DFT results

compound & symmetry & system & functional & remark & a$_{iso}$(²⁷Al) [MHz] & ²⁷Al dipolar hyperfine coupling b (A$_{∥}$ = a$_{iso}$ + 2b) [MHz] \\
\hline
wurtzite AlN & P63mc & B on Al's site next to a vacancy of N, charge +2, spin 1/2, about Cs symmetry, nucleus: Al with 3 N at 1.82 to 1.83 Å, 3.45 Å from the atom with the most spin & DD-PBE0 on HSE06 geometries & the isotropic part lacks core polarization & 4.60 & 6.88 \\
θ-Al2O3 & C2/m & N on O's site next to a vacancy of Al, charge -3, spin 1/2, on the Al site with 4 O at a mean 1.77 Å and the O site with 3 Al at a mean 1.83 Å, about Cs symmetry, nucleus: Al with 6 O at 1.84 to 1.97 Å, part of the defect, 3.87 Å from the atom with the most spin & DD-PBE0 on HSE06 geometries & the isotropic part lacks core polarization & -0.09 & 0.39 \\